DFT results

Task: estimate the r2SCAN result for Rh-site Cl at the [1-10] symmetric tilt Σ3 (111) grain boundary in CsCl-type RhAl (most compressed Rh substitutional site, solute coverage 1/0.61 nm⁻²) (remark: not checked against measurements).
Answer: E_seg relative to a substitutional site in bulk RhAl (negative if bound) -1.97 eV